Simulation summary

According to PBEsol+D3(BJ), a neutral vacancy on the H sublattice in BaHBr₂ (No. 10) (32-atom simulation cell) has a total magnetization of the cell of 1 μ_B and a maximum site-projected spin moment of 0.883 μ_B. According to rVV10, Fe replacing Ga in β-gallium monosulfide (No. 194) (site fraction 1/16) has a total magnetization of the cell of 3.062 μ_B and a maximum site-projected spin moment of 2.721 μ_B. At the GGA-PBEsol level, Ag replacing Cu in PtCuCaO₄ (No. 74) (site fraction 1/4) (remark: doubtful: the moment doesn't fit the electron count, so bands are partly filled on this k-mesh) shows a total magnetization of the cell of 2.667 μ_B and a maximum site-projected spin moment of 0.478 μ_B. According to GGA-PBEsol, Mn replacing Al in orthorhombic perovskite scandium orthoaluminate (site fraction 1/8) has a total magnetization of the cell of 4 μ_B and a maximum site-projected spin moment of 3.227 μ_B. According to r2SCAN+rVV10, a neutral In vacancy (site 2 of 2) in VIn2AlO6 (R3) (40-atom cell) has a total magnetization of the cell of 5 μ_B and a maximum site-projected spin moment of 1.627 μ_B. According to DFT-LDA, Mg replacing Tl in SnTlBr₃ (No. 161) (site fraction 1/6) (remark: doubtful) has a total magnetization of the cell of 0.001 μ_B and a maximum site-projected spin moment of 0.000 μ_B. At the DFT-LDA level, a neutral Zr self-interstitial in ZrHf₂S₄Se₂ (No. 164) (36-atom simulation cell) (remark: doubtful) shows a total magnetization of the cell of 0.000 μ_B. At the TPSS level, Ca replacing In in GaInO₃ II (site fraction 1/6) shows a total magnetization of the cell of 1 μ_B and a maximum site-projected spin moment of 0.067 μ_B. At the HSE06+D3(BJ) level, P substituting for Te (site 2 of 5) in TiPt4Se5Te5 (P3m1) (20% P) (remark: doubtful: the k-mesh, or the interpolation on it, may be too coarse) shows a total magnetization of the cell of 0.205 μ_B and a maximum site-projected spin moment of 0.070 μ_B. At the DFT-LDA level, a neutral Al vacancy (site 4 of 7) in Al7P2As3Sb2 (R3m) (56-atom cell) (remark: doubtful: the moment doesn't fit the electron count, so bands are partly filled on this k-mesh) shows a total magnetization of the cell of 0.702 μ_B and a maximum site-projected spin moment of 0.254 μ_B. At the GGA-PBEsol level, a neutral vacancy on the Al sublattice (site 3 of 3) in Al₃Ga₃P₄As₂ (No. 156) (48-atom simulation cell) (remark: doubtful: the moment doesn't fit the electron count, so bands are partly filled on this k-mesh) shows a total magnetization of the cell of 0.807 μ_B and a maximum site-projected spin moment of 0.225 μ_B. At the GGA-PBEsol level, Ti substituting for Hg in zinc-blende HgSe (F-43m) (1 in 16) (remark: doubtful: the moment doesn't fit the electron count, so bands are partly filled on this k-mesh) shows a total magnetization of the cell of 1.037 μ_B and a maximum site-projected spin moment of 0.677 μ_B. According to HSE, Fe replacing Mo in MoW₂Se₂Te₄ (No. 187) (site fraction 1/4) has a total magnetization of the cell of 2 μ_B and a maximum site-projected spin moment of 3.342 μ_B. At the r²SCAN level, V substituting for Si (next to 1 C) in Si5CGe4 (I-4) (1 in 15) shows a total magnetization of the cell of 1 μ_B and a maximum site-projected spin moment of 1.096 μ_B. According to r2SCAN+rVV10, Cd replacing Ga (site 4 of 4) in Al₂Ga₄BP₇ (No. 160) (site fraction 1/16) (remark: doubtful: the moment doesn't fit the electron count, so bands are partly filled on this k-mesh) has a total magnetization of the cell of 0.556 μ_B and a maximum site-projected spin moment of 0.097 μ_B. According to GGA-PBEsol, a neutral vacancy on the Si sublattice in Zn₂GeSi₂O₈ (No. 2) (26-atom simulation cell) (remark: doubtful: it relaxed to a cell whose proportions differ from the given one's by over 8%) has a total magnetization of the cell of 3.5 μ_B and a maximum site-projected spin moment of 0.545 μ_B.